| Compound | Symmetry | Method | Remark | ω_max(Γ) [1/cm] |
|---|---|---|---|---|
| TaCa2N3 | Cmc2_1, #36 | r2SCAN | without LO-TO splitting | 854 |